According to r2SCAN+rVV10, a gain peak (mostly the antisymmetric N-H stretch of weakly hydrogen-bonded NH2 bonded to Si) in the infrared difference spectrum (after less before, reacting groups only, field normal to the surface, 20 cm-1 line width) of the step N-H* + SiMe3Cl → N-SiMe3* + HCl on β-Si3N4(0001) with 6.0 NH2 and 6.0 NH per nm² (1.5 nm² cell) (remark: such values missed their lab check in r2SCAN+rVV10; the product may have lower forms) has a harmonic wavenumber of 3619 cm-1.
According to rev-vdW-DF2, the band of the wag of SiH2 bonded to two Ge (2 modes per cell) at the reacting site before the step H* + H* → H2(g) (with both atoms from the first of two neighbouring top atoms that aren't dimerised (SiH-H and SiH-H); each site atom also has an outer H) on H-covered Ge(001)-2×1, with its top layer of Si (2.6 nm² supercell) has a harmonic wavenumber (intensity-weighted mean) of 623 cm-1.
At the ωB97X-D3(BJ) level, gaseous ScHCl2⁻ (doublet, anion of: dichlorohydridoscandium) shows a harmonic wavenumber (mode 1 of 6 in ascending order) of 89 cm-1, a harmonic wavenumber (mode 2 of 6 in ascending order) of 165 cm-1, a harmonic wavenumber (mode 3 of 6 in ascending order) of 305 cm-1, a harmonic wavenumber (mode 4 of 6 in ascending order) of 342 cm-1, a harmonic wavenumber (mode 5 of 6 in ascending order) of 448 cm-1 and a harmonic wavenumber (mode 6 of 6 in ascending order) of 1329 cm-1.
According to PBEsol at r2SCAN's lattice, the H_i–Ga_Si pair in 4H-silicon carbide (4H polytype, charge 0, C1 symmetry, local vibrational mode: the 3rd highest of 3, a bend or wag of H across its bond to C, in a phonon gap) (remark: its lab check passed, but had no case like this) has a harmonic wavenumber of 659 cm-1.
At the ωB97X-D3(BJ) level, gaseous LaCl2Br⁺ (doublet, cation of: bromodichlorolanthanum) shows a harmonic wavenumber (mode 1 of 6 in ascending order) of 38 cm-1, a harmonic wavenumber (mode 2 of 6 in ascending order) of 59 cm-1, a harmonic wavenumber (mode 3 of 6 in ascending order) of 174 cm-1, a harmonic wavenumber (mode 4 of 6 in ascending order) of 186 cm-1, a harmonic wavenumber (mode 5 of 6 in ascending order) of 322 cm-1 and a harmonic wavenumber (mode 6 of 6 in ascending order) of 391 cm-1.
At the DFT (PBEsol) level, the band of the O-H stretch of hydrogen-bonded OH bonded to Si (the lower in wavenumber of 2 such; 7 modes per cell) on α-quartz SiO2(0001) with 9.7 geminal silanols per nm² (1.4 nm² supercell) (remark: such values missed their lab check in r2SCAN+rVV10) shows a harmonic wavenumber (intensity-weighted mean) of 3134 cm-1.
According to HSE06 at r2SCAN's lattice, the C_O–Al_In pair in bixbyite indium oxide (charge +2, C1 symmetry, local vibrational mode: the highest of 7) (remark: its lab check passed, but had no case like this; the structure may be metastable in r2SCAN) has a harmonic wavenumber of 1442 cm-1.
According to PBEsol at r2SCAN's lattice, the N_Ga defect in GaN (gallium nitride) (charge 0, C3v symmetry, local vibrational mode: the 3rd highest of 4 found about its light atoms, 2-fold degenerate, in a phonon gap) (remark: its lab check passed, but had no case like this; the structure may be metastable in r2SCAN; further local modes may be missing; may depend on the cell's size and k-points) has a harmonic wavenumber of 494 cm-1.
At the RPBE at r2SCAN's lattice level, the H_i–Te_Si pair in Si (silicon) (charge +1, C3v symmetry, local vibrational mode: the highest of 2, mainly a stretch of Si-H) shows a harmonic wavenumber (64-site cell, one k-point) of 1814 cm-1.
At the HSE06 at r2SCAN's lattice level, the O_i–Si_Hf pair in monoclinic hafnium oxide (P21/c) (charge -2, at a 3-fold site of O, C1 symmetry, local vibrational mode: the highest of 3, mainly a stretch of O-Si) (remark: its lab check passed, but had no case like this) shows a harmonic wavenumber of 976 cm-1.
According to RPBE at r2SCAN's lattice, C on O's site in α-Al2O3 (R-3c) (charge -1, C2 symmetry, local vibrational mode: the highest of 2) (remark: its lab check passed, but had no case like this) has a harmonic wavenumber of 984 cm-1.
At the RPBE at r2SCAN's lattice level, C on P's site next to interstitial H in zinc-blende InP (F-43m) (charge 0, C3v symmetry, local vibrational mode: the highest of 4, mainly a stretch of C-H) shows a harmonic wavenumber (64-site cell, one k-point) of 2852 cm-1.
According to DFT (PBEsol), the band of the in-plane vibration of H bonded to three W (mixed with the up-and-down vibration of H bonded to three W; the higher in wavenumber of 2 such; one mode per cell) at the reacting site before the step Cl* + H* → HCl (earlier: HCl dissociates at a bond to H) on pristine W(110) slab (1.1 nm² supercell) (remark: such values missed their lab check in r2SCAN+rVV10) has a harmonic wavenumber of 896 cm-1.
At the PBEsol at r2SCAN's lattice level, N on O's site in HfSiO4 (I41/amd) (charge -1, Cs symmetry, local vibrational mode: the 2nd highest of 2, in a phonon gap) (remark: its lab check passed, but had no case like this; may lie within the host's longitudinal optical band) shows a harmonic wavenumber of 682 cm-1.
At the r2SCAN meta-GGA level, the O_i–H_i pair in ordered Hf0.5Zr0.5O2 (Pc) (polar orthorhombic phase, Hf and Zr in alternate (001) planes, charge -3, C1 symmetry, local vibrational mode: the highest of 4) shows a harmonic wavenumber of 1645 cm-1, a harmonic wavenumber (96-site cell, one k-point) of 1667 cm-1 and a harmonic wavenumber (D in place of the defect's H) of 1176 cm-1.
At the DFT (PBEsol) level, the band of the antisymmetric Ge-H stretch of GeH3 bonded to Si (one mode per cell) at the reacting site after the step GeH4(g) → GeH3* + H* (at the two atoms of one dimer (bare Si and bare Si)) on clean Si0.5Ge0.5(001)-2×1 (2.5 nm² cell) (remark: the product may have lower forms) shows a harmonic wavenumber of 2088 cm-1.